reaction Ru(hfac)2(CO)2* → Ru(CF3C(O)CC(CF3)O)(hfac)(CO)2* + H* on Ru(0001), hfac: hexafluoroacetylacetonate
functional: harmonic transition-state theory on optB88-vdW//rev-vdW-DF2
remark: the same calculation in rev-vdW-DF2 missed its lab check on barriers
base-10 logarithm of the forward reaction rate constant in s⁻¹ at 200 °C: 1.5
base-10 logarithm of the forward reaction rate constant in s⁻¹ at 300 °C: 3.6
base-10 logarithm of the forward reaction rate constant in s⁻¹ at 400 °C: 5.1
log10 kb (s⁻¹ per site, unit coverages) at 300 °C: -5.5
log10 of the reaction probability per gas-surface collision at 300 °C: 0.0

reaction Ir(MeCp)* → Ir(cyclo[C(CH2)CHCHCHCH])* + H* on Ir(211)
functional: rev-vdW-DF2
remark: this method missed its lab check
intrinsic activation energy of the surface step, from the adsorbed reactant: 0.59 eV

gas-phase dissociation SiEtCl2 → SiEtCl + Cl
functional: B2GP-PLYP-D3(BJ)//ωB97X-D3(BJ)
remark: not checked against measurements
energy required to break the bond at T = 0 K: 3.40 eV

adsorbate-free Mo (110) facet, Hf atom (bonded to 4 F, and to Mo of the surface) of intact adsorbed HfF4, coverage 0.89 per nm²
functional: r²SCAN ΔSCF on r²SCAN+rVV10 geometries
remark: not checked against measurements; less sure for a transition metal in a compound
Hf 4f7/2 CLS relative to Hf coordinated to 4 F in an isolated HfF4 molecule, with the pre-adsorption surface work function added: -4.78 eV
initial-state contribution to ΔCEBE(Hf 4f7/2) w.r.t. Hf bonded to 4 F in an isolated HfF4 molecule, with the work function φ of the adsorbate-free slab added: -0.65 eV
relaxation contribution to the Hf 4f7/2 chemical shift relative to Hf bonded to 4 F in the free HfF4 molecule, after addition of the adsorbate-free substrate's work function: -4.13 eV